Calculated properties

tetragonal Au₂In₃Sb (P-4m2) / DFT-r2SCAN / near-Fermi-level density of states (DOS, window half-width ≈ 0.2 eV) 0.378 states/eV per atom / direction-averaged Drude plasma frequency 5.682 eV / basal-plane Drude plasma energy ħω_p 5.905 eV / intraband plasma energy for polarisation parallel to the c axis 5.207 eV / direction-averaged ρλ 14.59 10⁻¹⁶ Ω m² / ρ_0λ within the basal plane 13.44 10⁻¹⁶ Ω m²
Zr3B4 (Immm), on the lattice of Nb3B4 / DFT-r2SCAN / near-Fermi-level density of states (DOS, window half-width ≈ 0.2 eV) 0.389 states/eV per atom
rocksalt ScSe (Fm-3m), +1.5% biaxial strain in (110), no Poisson relaxation / DFT-r2SCAN / near-Fermi-level density of states (DOS, window half-width ≈ 0.2 eV) 0.633 states/eV per atom / average band velocity magnitude at E_F 6.375 10⁵ m/s / total energy per atom referenced to zero strain 5.773 meV/atom / average of the two in-plane principal stresses (tension taken as positive) 2.868 GPa
tetragonal MnZn₂CoSe₄ (P-42m), +1.5% [001] uniaxial strain, lateral dimensions fixed / DFT-PBEsol (remark: doubtful) / near-Fermi-level density of states (DOS, window half-width ≈ 0.2 eV) 0.569 states/eV per atom / spin polarization near the Fermi level 100 % / maximum spin magnetic moment on a single atom 3.392 μB / total energy per atom referenced to zero strain 0.843 meV/atom / axial stress under uniaxial loading (tensile positive) 0.615 GPa
Sc2AuIn (P4/mmm), at 1 GPa / HSE03 / near-Fermi-level density of states (DOS, window half-width ≈ 0.2 eV) 0.433 states/eV per atom
MAX-phase Nb₂GaC / r²SCAN+D3(BJ)-ATM / near-Fermi-level density of states (DOS, window half-width ≈ 0.2 eV) 0.416 states/eV per atom
orthorhombic Y₂Ni₂Cu (Immm) / DFT-PBEsol / near-Fermi-level density of states (DOS, window half-width ≈ 0.2 eV) 0.608 states/eV per atom / G_Hill 28.55 GPa / Young's modulus (Voigt–Reuss–Hill average) 78.41 GPa / ν_VRH 0.373 / v_L (polycrystal) 4.525 km s⁻¹ / aggregate shear-wave velocity V_S 2.034 km s⁻¹
orthorhombic WMoRh₂ (Cmmm) / HSE12 / near-Fermi-level density of states (DOS, window half-width ≈ 0.2 eV) 0.393 states/eV per atom